Computed values

| Crystal | Symmetry | System | Functional | Result |
|---|---|---|---|---|
| half-Heusler TiNiGe | F-43m | - | r2SCAN+rVV10 | volume per atom 14.7 Å3/atom |
| ordered Sr1.5Ca0.5AuZn3 | Pm | - | GGA-PBEsol | volume per atom 22.0 Å3/atom |
| beta-tungsten disilicide | - | substitutional La on the W site, 1 in 9 | HSE | energy of substitution 4.34 eV |
| Zr3AuC | Cmcm | (110) surface, 6.5 Å film | r²SCAN | work function φ 3.14 eV |
| (110)-oriented Co1 Pt1 Zn2 surface | Fm-3m | 8.3 Å film | r²SCAN | γ_surf 1.06 J m⁻² |
| Ni1 Rh5 Ta2 | Pbam | - | optB86b-vdW | electronic DOS in a window of about ±0.4 eV centered on the Fermi energy 0.655 states/eV per atom |
| Co4 Fe1 | - | (0001)-oriented film, about 8 Å thick ({111} on the underlying cubic axes), with Mn for the outermost Co | LDA (VWN) | electronic DOS in a window of about ±0.2 eV centered on the Fermi energy 0.957 states/eV per atom; degree of spin polarisation around E_F -53.45 %; highest spin magnetic moment among all atomic sites 3.774 μ_B |
| Au3 Ga4 La2 Zn1 | P-4m2 | neutral antisite La on the Ga sublattice (site 3 of 3), 30-atom cell | HSE12 | electronic DOS in a window of about ±0.4 eV centered on the Fermi energy 0.340 states/eV per atom |
| K2NaGaAs2 | - | (010) film, about 7 Å thick, with Rb for the outermost K | vdW-DF-cx | E_vac − E_VBM 1.36 eV |
| ordered Hf3.5Zr0.5V3Fe3W2 | R3m | - | GGA-PBEsol | volume per atom 15.3 Å3/atom |
| Ta2CoAl3 | R-3m | Ti substituting for Ta, 1 in 8 | PET-MAD-S 1.6 (machine-learned potential) | energy of substitution -0.02 eV |
| (001)-oriented Ge2 Sn1 surface | C2/m | 8.2 Å film, hydrogen-capped | PET-MAD-S 1.6 (machine-learned potential) | E_surf with the bulk solid and H2 molecules as reference states 0.448 J m⁻² |
| (001)-oriented Mg1 S3 Y2 surface | I4/mmm | 8.2 Å film | GGA-PBEsol | γ_surf 1.00 J m⁻² |
| Hf3 S10 V2 | C2/m | - | r2SCAN+D3(BJ) | electronic DOS in a window of about ±0.4 eV centered on the Fermi energy 0.332 states/eV per atom; degree of spin polarisation around E_F 75.89 %; highest spin magnetic moment among all atomic sites 1.094 μ_B |
| (100)-oriented K1 Na2 P1 surface | Pmmn | 9.8 Å film | HSE | E_vac − E_VBM 3.31 eV |
| Mg8 Pt6 Sc1 | R-3 | neutral missing Pt atom, 30-atom cell | r²SCAN | average outward displacement of the defect's nearest neighbors 0.042 angstrom; largest atomic shift in the host crystal 0.226 angstrom |